According to LAK, a nitrogen-on-boron substitution (NB) (site 1 of 2) in YSc3B8 (space group P6/mmm) (1/16 substitution) has an average DOS within approximately ±0.4 eV of the Fermi level of 0.250 states/eV per atom.
According to GGA-PBEsol, ordered W0.25Mo0.75N (space group Cm) has an average DOS within approximately ±0.4 eV of the Fermi level of 0.394 states/eV per atom.
At the r²SCAN+D3(BJ) level, a neutral germanium-site vacancy (VGe) in ordered Ge0.25Si0.75 (space group R-3m) (periodic cell with 32 atoms) shows an average DOS within approximately ±0.4 eV of the Fermi level of 0.464 states/eV per atom.
At the GGA-PBEsol level, ordered Hf0.5Zr0.5C (space group R-3m) (remark: doubtful: the k-mesh, or the interpolation on it, may be too coarse) shows an average DOS within approximately ±0.4 eV of the Fermi level of 0.101 states/eV per atom.
According to GFN1-xTB (tight binding), GeSiC (space group C2/m) has an average DOS within approximately ±0.4 eV of the Fermi level of 0.106 states/eV per atom.
According to GGA-PBEsol, a gallium-on-silicon substitution (GaSi) in TaSiC2 (space group P3m1) (1/9 substitution) has an average DOS within approximately ±0.4 eV of the Fermi level of 0.402 states/eV per atom.
According to DFT-LDA, Cs4Ba3Na5 (space group Amm2) has an average DOS within approximately ±0.4 eV of the Fermi level of 1.040 states/eV per atom and an enthalpy of mixing ΔH_mix from the P63/mmc end members CsBa2 and CsNa2 of 37.10 meV per atom.
At the WC level, famatinite-type Cu3AsSe4 shows an average DOS within approximately ±0.4 eV of the Fermi level of 0.396 states/eV per atom.
At the GFN1-xTB (tight binding) level, a neutral silicon-site vacancy (VSi) (site 2 of 5) in GeSi5C5Sn (space group P3m1) (periodic cell with 36 atoms) shows an average DOS within approximately ±0.4 eV of the Fermi level of 0.242 states/eV per atom.
At the GGA-PBEsol level, Si6GeCSn4 (space group Pm) (remark: doubtful) shows an average DOS within approximately ±0.4 eV of the Fermi level of 0.206 states/eV per atom.
According to GGA-PBE, a neutral hafnium interstitial (Hf_i) in ordered Hf0.5Ti0.5Si (space group P2_1/m) (periodic cell with 32 atoms) has an average DOS within approximately ±0.4 eV of the Fermi level of 0.389 states/eV per atom.
At the GGA-PBE level, Hf4AgZnAl2Ga4 (space group P-1) shows an average DOS within approximately ±0.4 eV of the Fermi level of 0.516 states/eV per atom.